Computed values

RPBE predicts that atomic Br adsorbed on the clean TiN(100) surface (coverage of 0.86 nm⁻²) has a shortest Br-Ti bond length between adsorbate and surface of 2.59 Å.